Computed values

Compound, Symmetry, System, Functional, Remark, Isotropic ⁴⁷Ti hyperfine coupling a [MHz], Axial ⁴⁷Ti hyperfine coupling b (A∥ = a + 2b) [MHz], Quadrupole coupling eQVzz/h of ⁴⁷Ti [MHz], Field-gradient asymmetry η, Net spin on the atom (in its Voronoi cell) [electrons], Net s spin on the atom (in its PAW sphere) [electrons]
rutile TiO2, P42/mnm, "point defect Zn(Ti), charge -1, spin 1/2, about Cs symmetry, nucleus: Ti with 6 O at 1.83 to 2.09 Å, 2.09 Å from the atom with the most spin", HSE06 hybrid DFT, this charge is never the stable one, 3.43, -0.18, -19.5, 0.03, -0.018, -0.001